Computed values

FeNi2RuSi4 [Pm, monoclinic], pressure: 6 GPa by DFT-PBEsol → volume 11.7 Å^3/atom
BiAlO3 [R3m, rhombohedral], +1.2% equibiaxial strain in (0001) by revTPSS → volume 11.3 Å^3/atom
InGa4P5 [Imm2, orthorhombic], +4.5% [100] uniaxial strain by PBE0@PBE → calculated E_gap 2.29 eV
KNaTa2O6 [P4/mmm, tetragonal] by DFT-PBE → lattice constant a 4.005 Å, cell length c 8.006 Å, mass per unit volume 6.725 g/cm3, mean nearest-neighbour distance 2.161 Å, smallest first-neighbour distance of oxygen 1.982 Å, largest O–ligand distance in the first coordination shell 2.021 Å